Formula	Space group	System	Functional	Remark	Result
Pt5Pd3	P4/mmm	-	EAM (force field)	-	atomic volume 14.8 Å^3/atom
SrMg2Zn2	I4/mmm	-	PET-MAD-S 1.6 (machine-learned potential)	-	elastic constant C44 26.56 GPa; polycrystalline Poisson's ratio ν (Hill average) 0.308
ScPtPdIn	F-43m	(110) surface, 4.6 Å film	HISS+SOC	doubtful: it includes the strain energy of another functional's geometry	E_surf 1.26 J/m²
CaYRh₄Sn₂	P6̄m2	(112̄0) slab, film 6.7 angstroms in thickness	r²SCAN+SOC	doubtful: it includes the strain energy of another functional's geometry	E_surf 1.31 J/m²
NaCl-type SnSe	-	Si substitutional on Se, 1-in-16 replacement	HSE06	-	calculated gap between the highest occupied and lowest unoccupied levels 0.000 eV
Au₅CuBi	P4/mmm	Ag substitutional on Bi, 1-in-4 replacement	r2SCAN	doubtful	substitution energy 0.04 eV
La₃Co	Pnma	(001) slab, film 13.0 angstroms in thickness	AM05	doubtful: it includes the strain energy of another functional's geometry	E_surf 1.14 J/m²
Sc2C	R-3m	(10-11) surface, 14.1 Å film	BEEF-vdW	-	electronic DOS in a window of about ±0.2 eV centered on the Fermi energy 0.889 states/eV per atom
Fe5Pt5Pd2	C2/m	-	SevenNet-0 (machine-learned potential)	-	lowest zone-center optical phonon frequency (negative if imaginary) 30.27 cm^-1
HfMo₂O₈	-	neutral O vacancy defect (2-fold site) in a sheet, 33-atom supercell	HSE06	-	ionization potential 7.23 eV
La₂NiGaSi₂	Imm2	-	HSE06	doubtful: it includes the strain energy of another functional's geometry	heat of formation -0.81 eV per atom
Si₂GeC₃	Cm	-	r2SCAN	-	hole conductivity effective mass (directional harmonic mean) 0.600 m_0; mixing energy relative to SiC and GeC in the P63mc structure 7.205 meV per atom
HgZnS₂	Cm	(010) slab, film 7.9 angstroms in thickness	HISS	-	E_vac − E_CBM 4.03 eV
Y3CoAl3Si2	P31m	neutral Si vacancy, 27-atom cell, from the pure elements	MACE-MPA-0 (machine-learned potential)	-	formation energy E_f 2.19 eV
Ta4AlC3	P63/mmc	-	r²SCAN+SOC	-	electronic DOS in a window of about ±0.4 eV centered on the Fermi energy 0.312 states/eV per atom
Tl₂ZnI₄	P2₁	neutral Tl vacancy defect (site 1 of 2), 28-atom supercell	HSE06	-	calculated largest eigenvalue gap in the neighborhood of the Fermi level 3.744 eV; calculated gap between the highest occupied and lowest unoccupied levels 0.000 eV